Computed values

C2 Hf1 Sn1 in Cm | PET-MAD-S 1.6 (machine-learned potential) | Debye characteristic temperature from elastic data 345.1 K
Al3 B2 Ga1 N6 in Cm | PET-OMAD-S+D3(BJ) (machine-learned potential) | Debye characteristic temperature from elastic data 947.8 K
K3 O1 S2 in P3 | SevenNet-l3i5 (machine-learned potential) | Debye characteristic temperature from elastic data 208.0 K
ordered Al<sub>0.75</sub>Ga<sub>0.25</sub>P in Pm | GFN1-xTB (tight binding) | Debye characteristic temperature from elastic data 442.0 K
O3 S1 Zn4 in P-43m | PBE | Debye characteristic temperature from elastic data 379.1 K
Ca1 In2 La1 in I4/mmm | PET-OMat-S (machine-learned potential) | Debye characteristic temperature from elastic data 210.0 K
Ta3W3C5 in Cm | PET-MAD-S 1.6 (machine-learned potential) | Debye characteristic temperature from elastic data 461.1 K
BaSrScTaO6 in F-43m | SevenNet-l3i5 (machine-learned potential) | Debye characteristic temperature from elastic data 501.6 K